r²SCAN with HSE06 band edges gives the interface between NiGe and In<sub>2</sub>AsP (110) (remark: this method failed a lab check: a barrier's change between two contacts on one III–V crystal; this method failed a lab check: a barrier's change between two nitrides or other such compounds on Si or Ge) an electron barrier of -0.09 eV and a hole barrier of 0.84 eV. r²SCAN with HSE06 band edges gives the interface between Yb and InAs (110) (remark: this method failed a lab check: a barrier's change between two contacts on one III–V crystal; this method failed a lab check: a barrier's change between two nitrides or other such compounds on Si or Ge) an electron barrier of -0.64 eV and a hole barrier of 0.89 eV. r²SCAN with HSE06 band edges predicts that the interface between Sc<sub>3</sub>RuC<sub>4</sub> and diamond (001) (remark: this method failed its lab check) has an electron barrier of 3.96 eV and a hole barrier of 1.34 eV. r²SCAN with HSE06 band edges gives the interface between Li and SiGe (001) an electron barrier of 0.19 eV and a hole barrier of 0.85 eV.